DFT results

Q: What does optB88-vdW give for trigonal copper gallium selenide in P3m1 (cell parameters taken from CuInSe<sub>2</sub>) (remark: doubtful)?
A: The average electron speed at the Fermi level is 2.468 10⁵ m/s.

Q: What does LAK give for tetragonal Ca<sub>2</sub>CuIn in P4/mmm (cell parameters taken from Ca<sub>2</sub>AgIn) (remark: doubtful)?
A: The average electron speed at the Fermi level is 5.277 10⁵ m/s.

Task: estimate the r2SCAN result for V2MoFe in Fm-3m (on the lattice of V2CrFe) (remark: doubtful).
Answer: average electron speed at the Fermi level 2.887 10⁵ m/s

Task: estimate the HSE06 result for tetragonal HfAu<sub>2</sub>Cu in P4/mmm (cell parameters taken from TaAu<sub>2</sub>Cu) (remark: doubtful).
Answer: average electron speed at the Fermi level 7.729 10⁵ m/s

Q: What does WC give for L10 AuCu in P4/mmm (-2.4% uniaxial strain along [001]) (remark: doubtful)?
A: The average electron speed at the Fermi level is 9.407 10⁵ m/s.

Q: What does WC give for hexagonal AuZn in P-6m2 (cell parameters taken from AuAl) (remark: doubtful)?
A: The average electron speed at the Fermi level is 9.526 10⁵ m/s.

Q: What does PBEsol give for Ba2ZnCu in P4/mmm (remark: doubtful)?
A: The average electron speed at the Fermi level is 3.669 10⁵ m/s.

Task: estimate the rVV10 result for SrMgCuGa in R3m (remark: doubtful).
Answer: average electron speed at the Fermi level 4.816 10⁵ m/s